Simulation summary

We ran r2SCAN+rVV10 on a vacuum-separated Hf0.5Zr0.5O2 (011) slab containing 12 cation planes and constructed from the antipolar orthorhombic structure (space group Pbca) (indices based on a 10.0 × 5.2 × 5.1 Å unit cell, layered Hf/Zr ordering, bare surfaces) (remark: not checked against measurements) and found that its mean bond length of oxygen with 2 cation neighbours on the face of lower vacuum level E_vac is 2.01 Å, its average Bader charge of 2-fold cation-coordinated oxygen at the lower-vacuum-level surface is -1.26 e, its mean bond length of oxygen with 3 cation neighbours on the face of lower vacuum level E_vac is 2.14 Å and its average Bader charge of 3-fold cation-coordinated oxygen at the lower-vacuum-level surface is -1.32 e.